r2SCAN-D4//ωB97X-D3(BJ) run on the gas-phase protolysis Co(tmeda)Cl2 + N2H4 → Co(NH2NH)(tmeda)Cl + HCl, tmeda: tetramethylethylenediamine (remark: the same calculation in ωB97M-V missed its lab check on transition metals' reaction enthalpies) finished: reaction enthalpy at 298 K = 112.0 kJ/mol
r2SCAN-D4//PBE0-D3(BJ) run on gas-phase reaction Ga(tBu)3 + HF → Ga(tBu)2F + isobutane finished: reaction enthalpy at 298 K = -158.7 kJ/mol
ωB97M-V//PBE0-D3(BJ) run on the gas-phase reaction SbMe3 + NH3 → SbMe2(NH2) + CH4 (remark: not checked against measurements) finished: reaction enthalpy at 298 K = -16.9 kJ/mol, Gibbs energy of reaction at 298 K and 1 bar = -18 kJ/mol, Gibbs energy of reaction at 500 K and 1 bar = -20 kJ/mol, Gibbs energy of reaction at 700 K and 1 bar = -21 kJ/mol
PW6B95-D3(BJ)//ωB97X-D3(BJ) run on O + SiH(CH3)3 → OH + SiH(CH2)(CH3)2 (abstraction, gas phase) finished: reaction enthalpy at 298 K = -4.5 kJ/mol
PBE0-D3(BJ)//ωB97X-D3(BJ) run on gas-phase reaction HfCl4 + Si(OCH3)(OSiH3)3 → Hf(CH3O)Cl3 + SiCl(OSiH3)3, second reactant: a molecular model of a methoxy group; surface modeled: silica (remark: not checked against measurements) finished: reaction enthalpy at 298 K = 11.6 kJ/mol
ωB97M(2)//PBE0-D3(BJ) run on gas-phase reaction V(OMe)4 → VH(OMe)3 + HCHO (remark: not checked against measurements) finished: reaction enthalpy at 298 K = 222.5 kJ/mol
rev-vdW-DF2//PBE0-D3(BJ) run on gas-phase reaction SiH4 → SiH2 + H2 (remark: the same calculation in ωB97M-V missed its lab check) finished: reaction enthalpy at 298 K = 229.0 kJ/mol
r2SCAN-D4//ωB97X-D3(BJ) run on gas-phase reaction WCl5 + Si(OCH3)(OSiH3)3 → W(OSi(OSiH3)3)Cl4 + CH3Cl, second reactant: a molecular model of a methoxy group; surface modeled: silica (remark: not checked against measurements; strong spin-orbit coupling is left out) finished: reaction enthalpy at 298 K = -66.3 kJ/mol
PBE0-D3(BJ) run on gas-phase reaction Al(acac)I2 → Al(CH3)I2 + CH3C(O)CHCO, acac: acetylacetonate (remark: not checked against measurements) finished: reaction enthalpy at 298 K = 355.3 kJ/mol, reaction entropy at 298 K and 1 bar = 226 J/(mol K)
r2SCAN-D4//PBE0-D3(BJ) run on the gas-phase reaction AlH(CH3)F → AlHF + CH3 (remark: not checked against measurements) finished: reaction enthalpy at 298 K = 323.0 kJ/mol
optB88-vdW//PBE0-D3(BJ) run on gas-phase reaction SiH3Br → SiH2 + HBr (remark: not checked against measurements) finished: reaction enthalpy at 298 K = 304.5 kJ/mol
r2SCAN-D4//PBE0-D3(BJ) run on gas-phase reaction RuH2(PF3)4 → Ru(PF3)4 + H2 (remark: not checked against measurements) finished: reaction enthalpy at 298 K = 152.8 kJ/mol
optB88-vdW//PBE0-D3(BJ) run on the gas-phase reaction Ru(acac)3 → Ru(CH3C(O)CHCO)(acac)2 + CH3, acac: acetylacetonate (remark: not checked against measurements) finished: reaction enthalpy at 298 K = 235.0 kJ/mol
PBE0-D3(BJ) run on gas-phase reaction Hf(tBu)(NMe2)3 → HfH(NMe2)3 + Me2C=CH2 (remark: not checked against measurements) finished: reaction enthalpy at 298 K = 96.2 kJ/mol, reaction entropy at 298 K and 1 bar = 180 J/(mol K)
ωB97M-V//PBE0-D3(BJ) run on gas-phase reaction Mo(CH2CHCH2)Cp(CO)2 → MoCp(CO)2 + CH2CHCH2 (remark: not checked against measurements; a ground state's spin is unsure) finished: reaction enthalpy at 298 K = 331.7 kJ/mol
ωB97M-V//PBE0-D3(BJ) run on gas-phase reaction Y(iPr-amd)3 + H2O → Y(OH)(iPr-amd)2 + HiPr-amd, iPr-amd: N,N'-diisopropylacetamidinato (remark: not checked against measurements) finished: reaction enthalpy at 298 K = 56.7 kJ/mol, Gibbs energy of reaction at 298 K and 1 bar = 31 kJ/mol, Gibbs energy of reaction at 500 K and 1 bar = 13 kJ/mol, Gibbs energy of reaction at 700 K and 1 bar = -6 kJ/mol